{"compound": "CaNi4Sb2", "space_group": "P42/mnm", "method": "MACE-MPA-0 (machine-learned potential)", "bulk modulus B [GPa]": 106}
{"compound": "TaNbVW", "space_group": "F-43m", "method": "PET-OMat-S (machine-learned potential)", "bulk modulus B [GPa]": 196}